Computed values

Crystal; Symmetry; System; Functional; Remark; Result
LuGaO3; P63cm; temp. 300 K; DFT (r2SCAN); -; "lattice thermal conductivity 15 W/(m K); isotopically pure lattice thermal conductivity 15 W/(m K); lattice thermal conductivity in 100 nm grains 6.7 W/(m K); lattice thermal diffusivity 5.6 mm²/s; isochoric heat capacity 2.73 MJ/(m³ K); heat capacity weighted anharmonic linewidth percent of frequency 1.9"
Zr2SeS3; Pmn21; temp. 300 K; r2SCAN+rVV10; -; "lattice thermal conductivity 7.4 W/(m K); isotopically pure lattice thermal conductivity 7.5 W/(m K); lattice thermal conductivity in 100 nm grains 4.2 W/(m K); lattice thermal diffusivity 4.7 mm²/s; isochoric heat capacity 1.59 MJ/(m³ K); heat capacity weighted anharmonic linewidth percent of frequency 3.8"
Ba2Ta15O32; R-3; at 600 K; DFT (r2SCAN); "metallic, and in good metals electrons carry most of the heat; the lattice part leaves out scattering by electrons, so may be too high"; "lattice thermal conductivity 1.4 W/(m K); isotopically pure lattice thermal conductivity 1.4 W/(m K); lattice thermal conductivity in 100 nm grains 1.2 W/(m K); lattice thermal diffusivity 0.46 mm²/s; isochoric heat capacity 3.01 MJ/(m³ K); heat capacity weighted anharmonic linewidth percent of frequency 4.4"
MnIn2F6; P-1; at 300 K; r2SCAN+U; -; "lattice thermal conductivity (a) 1.5 W/(m K); lattice thermal conductivity (b) 1.9 W/(m K); lattice thermal conductivity (c) 2.0 W/(m K)"
Cu2InAlS4; I-4; at 300 K; DFT (r2SCAN); -; "lattice thermal conductivity 6.3 W/(m K); isotopically pure lattice thermal conductivity 6.3 W/(m K); lattice thermal conductivity in 100 nm grains 2.6 W/(m K); lattice thermal diffusivity 3.3 mm²/s; isochoric heat capacity 1.87 MJ/(m³ K); heat capacity weighted anharmonic linewidth percent of frequency 3.6"
Ca2ZnPN; P21/m; temp. 600 K; DFT (r2SCAN); -; "lattice thermal conductivity (a) 2.6 W/(m K); lattice thermal conductivity (b) 3.3 W/(m K); lattice thermal conductivity (c) 1.8 W/(m K)"
BaMg2BiSb; P3m1; temp. 300 K; r2SCAN+rVV10; -; "lattice thermal conductivity 5.2 W/(m K); isotopically pure lattice thermal conductivity 5.3 W/(m K); lattice thermal conductivity in 100 nm grains 3.3 W/(m K); lattice thermal diffusivity 4.3 mm²/s; isochoric heat capacity 1.21 MJ/(m³ K); heat capacity weighted anharmonic linewidth percent of frequency 0.79"
chalcopyrite CuAlS2; -; temp. 600 K; DFT (r2SCAN); -; "lattice thermal conductivity 3.0 W/(m K); isotopically pure lattice thermal conductivity 3.0 W/(m K); lattice thermal conductivity in 100 nm grains 1.6 W/(m K); lattice thermal diffusivity 1.4 mm²/s; isochoric heat capacity 2.17 MJ/(m³ K); heat capacity weighted anharmonic linewidth percent of frequency 5.4"